Computed values

| crystal | space group | theory | remark | result |
|---|---|---|---|---|
| Zn₂CoTa₂O₈ | C2/c | r2SCAN+U shifted to the HSE06 gap | - | refractive index at 589 nm for light polarized at 25° to a 2.12; refractive index nb at 589 nm 2.13; RI at 589 nm (25° from the c axis) 2.15 |
| SrY₂Te₄ | Cmcm | r2SCAN+rVV10 | - | electron DOS effective mass 0.58 m_0; effective density of states in the conduction band at room temperature 1.1e+19 cm⁻³; splitting between the lowest and second-lowest conduction bands 0.07 eV; mh* 0.59 m_0; mh* (DOS) 0.68 m_0; effective density of states in the valence band at room temperature 1.4e+19 cm⁻³ |
| BaPdAu₁₁ | C2/m | DFT-r2SCAN | - | main component Vzz of the EFG tensor at Ba -1.16 ×10²¹ V/m²; EFG asymmetry (Ba) 0.37; magnitude of CQ(Ba) 6.63 MHz; frequency of the uppermost Ba NQR line 3.39 MHz; main component Vzz of the EFG tensor at Pd 5.76 ×10²¹ V/m²; EFG asymmetry (Pd) 0.54 |
| KPrCr₂O₈ | P3̄m1 | DFT-r2SCAN | - | electron effective mass 2.50 m_0 |
| Rh₂WO₆ | P4₂/mnm | DFT-r2SCAN | - | Rh-4d N(EF) per eV per Rh atom 0.066; W-5d N(EF) per eV per W atom 0.016; O-2p N(EF) per eV per O atom 0.016 |
| RuBr₂Cl | Amm2 | r2SCAN+rVV10 | - | V/N 24.9 Å³/atom |
| Sc₄SnC₂Te | P6̄m2 | DFT-r2SCAN | - | theoretical band-gap energy (incl. SOC) 0.00 eV |
| LiSnO(AsO₄) | C2/c | DFT-r2SCAN | - | main component Vzz of the EFG tensor at Li -0.22 ×10²¹ V/m²; EFG asymmetry (Li) 0.33; magnitude of CQ(Li) 0.209 MHz; frequency of the uppermost Li NQR line 0.106 MHz; main component Vzz of the EFG tensor at Sn -21.0 ×10²¹ V/m²; EFG asymmetry (Sn) 0.30 |
| Na₄BaCl₆ | Cmcm | r2SCAN+rVV10 | - | nearest-neighbour Na–Cl distance 2.70 Å; nearest-neighbour Ba–Cl distance 3.04 Å |
| HfTiSbP | P6₃mc | DFT-r2SCAN | metallic, and in good metals electrons carry most of the heat | bulk-to-shear modulus ratio 1.60; speed of longitudinal sound waves 5.27 km s⁻¹; transverse speed of sound 3.08 km s⁻¹; mean acoustic wave velocity 3.41 km s⁻¹; TD 379 K; κ_min 0.88 W m-1 K-1 |
| Ni₅SiP | P4/mmm | DFT-r2SCAN | - | main component Vzz of the EFG tensor at Si -0.58 ×10²¹ V/m²; EFG asymmetry (Si) 0.00; main component Vzz of the EFG tensor at P 1.99 ×10²¹ V/m²; EFG asymmetry (P) 0.00 |
| ZrNb₂B₆ | P6/mmm | DFT-r2SCAN | - | magnitude of CQ(Nb) 41.8 MHz; frequency of the uppermost Nb NQR line 6.96 MHz; main component Vzz of the EFG tensor at B -0.20 ×10²¹ V/m²; EFG asymmetry (B) 0.15; magnitude of CQ(B) 0.197 MHz; frequency of the uppermost B NQR line 0.099 MHz |